Simulation summary

Compound & Symmetry & System & Functional & Remark & ⁶⁹Ga isotropic hyperfine coupling [MHz] & ⁶⁹Ga anisotropic hyperfine parameter b (A∥ = a + 2b) [MHz] \\
\hline
monoclinic gallium oxide & - & substitutional Ag impurity at the Ga site ($\mathrm{Ag_{Ga}}$), charge -1, spin 1/2, on the Ga site with 6 O at a mean 2.00 Å, about C1 symmetry, nucleus: Ga with 6 O at 1.95 to 2.10 Å, 3.14 Å from the atom with the most spin & HSE06 hybrid DFT & the isotropic part lacks core polarization & -19.9 & -0.21 \\
wurtzite gallium nitride & - & substitutional Os impurity at the Ga site ($\mathrm{Os_{Ga}}$), charge 0, spin 1/2, about Cs symmetry, nucleus: Ga with 4 N at 1.94 to 1.97 Å, 3.32 Å from the atom with the most spin, mean of 2 alike & HSE06 hybrid DFT & the isotropic part lacks core polarization & 30.8 & 1.63 \\
zinc-blende gallium phosphide & F$\bar{4}$3m & Ga on the P site ($\mathrm{Ga_{P}}$), charge -1, spin 1/2, about Cs symmetry, nucleus: Ga with 4 P at 2.36 Å, 6.01 Å from the atom with the most spin, mean of 2 alike & DD-PBE0 on HSE06 geometries & the isotropic part lacks core polarization & 47.6 & 5.61 \\
zinc-blende gallium arsenide & F$\bar{4}$3m & substitutional Pd impurity at the Ga site ($\mathrm{Pd_{Ga}}$), charge -1, spin 1, about C3v symmetry, nucleus: Ga with 4 As at 2.45 to 2.47 Å, 3.95 Å from the atom with the most spin, mean of 6 alike & HSE06 hybrid DFT & the ground state is unsure; sensitive to the k-mesh; the isotropic part lacks core polarization & 21.8 & 2.82 \\
InGaZnO$_{4}$ (IGZO) & P2/m & substitutional Rh impurity at the Ga site ($\mathrm{Rh_{Ga}}$), Ga and Zn ordered in rows, charge -1, spin 1/2, about Cs symmetry, nucleus: Ga with 5 O at 1.87 to 2.15 Å, 5.51 Å from the atom with the most spin & PBEsol on HSE06 geometries & rough, as it's sensitive to the k-mesh; the isotropic part lacks core polarization & 10.8 & 0.57 \\